- reaction Ir(EtCp)(CO)2(g) → Ir(s) + 19/20 cyclo[C(CHCH3)CHCHCHCH](g) + 2 CO(g) + 7/20 CH4(g): CCSD(T) with measured sublimation enthalpies ΔH_rxn(298 K) 1.72 eV
- Cl-terminated Si(100)-(2×1) (one Cl per dimer atom), I atom (in HfI3; bonded to Hf; one of 3 alike) of reacted HfI4 (split into ClHfI3 (with Cl from the slab, with no bond to the surface) and I (on Si)), at a coverage of 0.85/nm²: HSE06 ΔSCF on r2SCAN+rVV10 geometries (remark: not checked against measurements; other products may be lower) I 3d5/2 binding energy shift relative to I bonded to Hf in gas-phase HfI4 -0.90 eV